Computed values

| Compound | Space group | Method | Result |
|---|---|---|---|
| Mg3VCoNi | F-43m | DFT-r2SCAN | formation energy -0.08 eV/atom |
| ruthenium niobium oxide (RuNb₂O₇) | P1 | r²SCAN+rVV10 | density 5.76 g/cm³; energy above competing phases 73 meV/atom; cohesive energy 6.37 eV/atom |